DFT-r2SCAN predicts that Mg3RhAu2Ga3 (space group P-62m) has an electric field gradient Vzz at Ga of -4.43 ×10²¹ V/m², an EFG asymmetry parameter η at the Ga site of 0.04, an absolute value of the nuclear quadrupole coupling constant of gallium of 18.3 MHz and a highest Ga NQR frequency of 9.15 MHz.

DFT-r2SCAN gives Zr3NiIr2ZnIn2 (space group Amm2) an electric field gradient Vzz at Ni of 2.47 ×10²¹ V/m², an EFG asymmetry parameter η at the Ni site of 0.52, an absolute value of the nuclear quadrupole coupling constant of nickel of 9.69 MHz, a highest Ni NQR frequency of 5.06 MHz, an electric field gradient Vzz at Zn of 0.93 ×10²¹ V/m² and an EFG asymmetry parameter η at the Zn site of 0.23.

DFT-r2SCAN predicts that CrMnZn (space group Imm2) has an electric field gradient Vzz at Cr of -1.53 ×10²¹ V/m², an EFG asymmetry parameter η at the Cr site of 0.11, an absolute value of the nuclear quadrupole coupling constant of chromium of 5.55 MHz, a highest Cr NQR frequency of 2.78 MHz, an electric field gradient Vzz at Mn of -1.36 ×10²¹ V/m² and an EFG asymmetry parameter η at the Mn site of 0.61.

DFT-r2SCAN predicts that Li2AcReN4 (space group Pmn21) has an electric field gradient Vzz at Li of 0.099 ×10²¹ V/m², an EFG asymmetry parameter η at the Li site of 0.93, an absolute value of the nuclear quadrupole coupling constant of lithium of 0.095 MHz, a highest Li NQR frequency of 0.054 MHz, an electric field gradient Vzz at Ac of 21.1 ×10²¹ V/m² and an EFG asymmetry parameter η at the Ac site of 0.26.